Formula; Symmetry; Method; Result
Ca6Mg3Ag; P21/m; DFT-r2SCAN; "d_NN(Ca–Ag) 3.07 Å; shortest Mg–Mg distance 3.20 Å; d_NN(Ca–Mg) 3.30 Å"
YAu3; #59; DFT-r2SCAN; "bare conduction-electron plasma energy E_p 4.73 eV; lowest unscreened intraband plasma energy over electric-field directions 4.35 eV; ħω of the lowest plasmon 11.84 eV; quasi-static Q_LSPR (−ε_1/ε_2) at 633 nm 0.58; solar-weighted absorptance of an optically thick sample 36 %; visible light transmission (VLT) through a 10 nm film 34 %"
Mg2Rh5PdB2; P4/mbm; DFT-r2SCAN; E_form -0.46 eV/atom
Na2Mg2RuH8; #55; DFT-HSE06; "computed minimum direct energy gap 4.27 eV; computed band gap with SOC 4.20 eV"
Sc3Rh2Ge4; #12; DFT-r2SCAN; "Sc 3d orbital occupancy per atom 1.9; occupied Sc 3d band center relative to the Fermi level -2.21 eV; Rh 4d orbital occupancy per atom 8.4; occupied Rh 4d band center relative to the Fermi level -3.17 eV; Ge 4s orbital occupancy per atom 1.4; occupied Ge 4s band center relative to the Fermi level -9.29 eV"
Sc4AsP2Se; P2/m; DFT-r2SCAN; "interband contribution to ε_2 at 3 eV 11; interband contribution to ε_2 at 5 eV 9.6"
L12 NbZn3; -; DFT-r2SCAN; "interband contribution to ε_2 at 3 eV 15; interband contribution to ε_2 at 5 eV 14"
Au5GaSn4; #1; DFT-r2SCAN; "Bader volume averaged over Au sites 23.2 Å3; Bader volume averaged over Ga sites 14.1 Å3; Bader volume averaged over Sn sites 20.8 Å3"
Ho2Cu(SO4)2(TeO3)2; #2; r²SCAN+U; "Te 5p orbital occupancy per atom 1.9; Te 5p-band center vs. VBM (occupied states) -3.97 eV; S 3p orbital occupancy per atom 1.2; S 3p-band center vs. VBM (occupied states) -6.56 eV; O 2p orbital occupancy per atom 4.9; O 2p-band center vs. VBM (occupied states) -2.91 eV"
La2Ir4AuSb3; #115; DFT-r2SCAN; "bare conduction-electron plasma energy E_p 2.96 eV; lowest unscreened intraband plasma energy over electric-field directions 2.02 eV; ħω of the lowest plasmon 13.96 eV; solar-weighted absorptance of an optically thick sample 49 %; visible light transmission (VLT) through a 10 nm film 26 %; width of the hyperbolic frequency range 0.00 eV"
HfZr2Rh; #123; DFT-r2SCAN; "interband contribution to ε_2 at 0.5 eV 87; interband contribution to ε_2 at 0.75 eV 61; interband contribution to ε_2 at 1 eV 39; interband contribution to ε_2 at 1.25 eV 30; interband contribution to ε_2 at 1.5 eV 28; interband contribution to ε_2 at 2 eV 28"
Sc2Mn5AlB2; #127; DFT-r2SCAN; "d_NN(Mn–B) 2.17 Å; d_NN(Mn–Al) 2.64 Å; d_NN(Sc–B) 2.65 Å"
Sc6SbAs2Se3; #12; DFT-r2SCAN; "reflectance at a wavelength of 450 nm 33 %; reflectance at a wavelength of 550 nm 30 %; reflectance at a wavelength of 633 nm 29 %; reflectance at a wavelength of 650 nm 29 %"
Sr5W2N7; #2; DFT-r2SCAN; bulk modulus B_0 74 GPa
Zr2TeSe2; #15; DFT-r2SCAN; "σ_abs/V for a small spherical nanoparticle in water at λ = 400–700 nm 14 μm²/μm³; σ_abs/V for a small spherical nanoparticle in water at λ = 700–1350 nm 12 μm²/μm³"
Ba2PdZn7; #115; DFT-r2SCAN; computed band gap E_g 0.00 eV
BaTa4O11; #182; DFT-r2SCAN; E_form -3.19 eV/atom
Ti8C3O3N; #166; DFT-r2SCAN; "PDOS(E_F) of titanium 3d orbitals per eV per atom of Ti 0.80; PDOS(E_F) of carbon 2p orbitals per eV per atom of C 0.055; PDOS(E_F) of oxygen 2p orbitals per eV per atom of O 0.083; PDOS(E_F) of nitrogen 2p orbitals per eV per atom of N 0.075"
C15H9F3O2; P21; r²SCAN+rVV10; "d_NN(C–H) 1.08 Å; d_NN(C–O) 1.22 Å; d_NN(C–F) 1.34 Å; shortest C–C distance 1.38 Å"
Ti3AsN; #63; DFT-r2SCAN; mean atomic volume 13.2 A^3/atom
Ba2SrMg; P4mm; DFT-r2SCAN; E_form -0.02 eV/atom
Cs2CaMgAs2; #72; r²SCAN+rVV10; "a-axis electron effective mass 0.42 m₀; effective electron mass in the c direction 0.45 m₀; m_e* along b 1.1 m₀"
Hf5Al3N; #193; DFT-r2SCAN; "Hf 5d orbital occupancy per atom 2.9; occupied Hf 5d band center relative to the Fermi level -2.04 eV; Al 3p orbital occupancy per atom 2.4; occupied Al 3p band center relative to the Fermi level -2.18 eV; N 2p orbital occupancy per atom 4.1; occupied N 2p band center relative to the Fermi level -4.73 eV"
CoIrSe6; #2; DFT-r2SCAN; mean atomic volume 19.7 A^3/atom
Cs3MgBr5; #140; r²SCAN+rVV10 shifted to the HSE06 gap; "refractive index n (λ → ∞) 1.69; electronic dielectric constant 2.86; optical constant n at 589 nm 1.72; Δn(λ → ∞) 0.002; optical birefringence at 589 nm 0.003; V_d 38"
La2AlVO6; #14; r²SCAN+U; "AFM ordering temperature (T_N) 17 K; MFA critical temperature T_c 21 K; Θ_CW -17 K; magnon band width 6.1 meV; fastest spin-wave speed 3.0 km s⁻¹; smallest spin wave velocity 2.1 km s⁻¹"
Y3PdPtAgIn3; #174; DFT-r2SCAN; bulk modulus B_0 92 GPa
tetrafluorobenzoquinone; #14; r²SCAN+rVV10; computed minimum direct energy gap 1.81 eV
Cs2SnAs2Te6; #147; r²SCAN+rVV10; "d_NN(As–Te) 2.61 Å; d_NN(Sn–Te) 2.94 Å; d_NN(Cs–As) 3.73 Å"
Ca2Au3Ga6; #189; DFT-r2SCAN; "Au 5d orbital occupancy per atom 9.6; occupied Au 5d band center relative to the Fermi level -5.28 eV; Ga 4s orbital occupancy per atom 1.2; occupied Ga 4s band center relative to the Fermi level -6.31 eV; Ga 4p orbital occupancy per atom 2.3; occupied Ga 4p band center relative to the Fermi level -3.37 eV"
Sr6Te3SeS2; #12; r²SCAN+rVV10; "d_NN(Sr–S) 3.08 Å; d_NN(Sr–Se) 3.14 Å; d_NN(Sr–Te) 3.25 Å"
FeCo2; #139; DFT-r2SCAN; "plasma energy ħω_p 7.16 eV; Fermi velocity v_F (rms) 5.98 ×10⁵ m/s; ρ·λ 7.47 ×10⁻¹⁶ Ω m²; min. plasma freq. 6.97 eV; max. plasma freq. 7.25 eV; product of bulk resistivity and mean free path (ρ_0λ) along the optimal axis 6.87 ×10⁻¹⁶ Ω m²"